With r2SCAN with HSE06 band edges, we obtain for an O vacancy in orthorhombic Li4Ca(BO3)2 (space group No. 58) (Wyckoff position 4g (0.07, 0.65, 0)) (remark: further charges may be stable) an emission width at 300 K (hole capture at charge 0) of 0.91 eV.

With DD-RSH-CAM, we obtain for B replacing Zr in monoclinic ZrO2 an emission width at 300 K (electron capture at charge 0) of 0.80 eV.